Simulation summary

Nb2VPd7Ni2 (Pmmn, orthorhombic) | PBE | formation enthalpy: -0.32 eV per atom